Computed values

When an O atom (bonded to 1 In, 1 Ga and 2 Zn; 3.11 Å from the defect) at interstitial H (charge -1; as a hydroxyl; nearest metals Zn at 2.3 Å, Zn at 2.4 Å, Ga at 3.0 Å, In at 3.0 Å and Zn at 3.0 Å) in low-density a-InGaZnO4 (ρ = 5.53 g/cm³) is calculated with r2SCAN meta-GGA (remark: not checked against measurements; a learned potential made the glass; metals trap two of the electrons, and in HSE06 such forms are almost never as stable as charge +1; includes a lasting rearrangement of the glass; without the cell's charged background, about 0.2 eV higher per unit of positive charge; with the core hole its sign may differ), the initial-state O 1s core-level shift (CLS) from the mean O binding energy in the defect-free film is -0.19 eV and the O 1s binding energy shift without final-state effects, relative to the same atom in the absence of the defect is -0.20 eV.